Calculated properties

formula; case; theory; mean electron mass [m_e]
ScGeBiS4; two-dimensional structure; DFT-LDA; 0.34